Formula; Symmetry; measured; Theory; Optical dielectric constant calculated with r2SCAN
ZnBeSi₂N₄; I4̄; -; r²SCAN; 4.61
CsLaIn4I8; P1; -; r²SCAN; 5.68
PbSi2O6; P42/mnm; -; r²SCAN; 4.26
Zn2HfSe4; I-4; -; r²SCAN; 6.34
In₃GaS₄; Pm; -; r²SCAN; 8.27
Hg4Ga2Te6IBr; P1; -; r²SCAN; 8.82
ZnGa₂HfN₄; Pmn2₁; -; r²SCAN; 5.83
KSrP; P4/nmm; -; r²SCAN; 5.02
BeSiAs₂; Pmc2₁; -; r²SCAN; 9.62
CaScO(BO3); Pnma; -; r²SCAN; 3.35
MnTaTe; F4̄3m; -; r²SCAN; 23.23
CdIn₂SiN₄; Pmn2₁; -; r²SCAN; 6.14
ZnGa₂GeN₄; Pc; -; r²SCAN; 5.48
Mg₂In₄Se₃S₅; R3m; -; r²SCAN; 6.05
B₆As; R3̄m; -; r²SCAN; 7.41
Hf₂O₃Se; P2₁; -; r²SCAN; 5.87
NaMgBr₂Cl; Pnma; -; r²SCAN; 3.02
chalcopyrite MgSiN₂; -; -; r²SCAN; 4.16
cubic double perovskite Sr₂AlTaO₆; -; -; r²SCAN; 4.02
GaSiAsSe; C2/m; -; r²SCAN; 8.69
KBO₂; R3̄c; -; r²SCAN; 2.32
RbRu(CN)₃; Fm3̄m; -; r²SCAN; 3.95
BaTiO(BO₃)F; P1; -; r²SCAN; 3.38
LiNbO₃; Pna2₁; LiNbO3 (R3c): electronic permittivity = 4.5 (single crystal, at 1060 nm, square of refractive index at 1.06 um); r²SCAN; 5.02